Calculated properties

At the BLYP level, Al3Ga2Sb2As3 in Cm (remark: doubtful: it includes the strain energy of another functional's geometry) shows a mixing enthalpy with respect to Cm Al5Sb2As3 and Cm Ga5Sb2As3 of -10.45 meV/atom.
At the HSE06 level, ordered Al0.2Ga0.8Sb0.4As0.6 in Cm, no. 8 (remark: doubtful: it includes the strain energy of another functional's geometry) shows a mixing enthalpy with respect to Cm Al5Sb2As3 and Cm Ga5Sb2As3 of -2.398 meV/atom.